r2SCAN+rVV10 gives monoclinic C12H18O2S (C2) a V_zz at the S nucleus of -19.7 ×10²¹ V/m², a η_Q(S) of 0.30, a S quadrupolar coupling magnitude of 33.1 MHz and a position of the highest-frequency peak in the sulfur NQR spectrum of 16.8 MHz.
r²SCAN gives monoclinic VAgGa (P2_1/m) a V_zz at the V nucleus of 2.76 ×10²¹ V/m², a η_Q(V) of 0.20, a V quadrupolar coupling magnitude of 3.47 MHz, a position of the highest-frequency peak in the vanadium NQR spectrum of 0.741 MHz, a V_zz at the Ag nucleus of 1.06 ×10²¹ V/m² and a η_Q(Ag) of 0.10.
r2SCAN+U gives Tutton salt Tl2Ni(SO4)2·6H2O a V_zz at the S nucleus of -0.68 ×10²¹ V/m², a η_Q(S) of 0.71, a S quadrupolar coupling magnitude of 1.15 MHz and a position of the highest-frequency peak in the sulfur NQR spectrum of 0.620 MHz.
r2SCAN+rVV10 gives monoclinic C8H12CuN6O8 (P2_1/c) a V_zz at the Cu nucleus of -12.6 ×10²¹ V/m², a η_Q(Cu) of 0.02, a Cu quadrupolar coupling magnitude of 67.2 MHz and a position of the highest-frequency peak in the copper NQR spectrum of 33.6 MHz.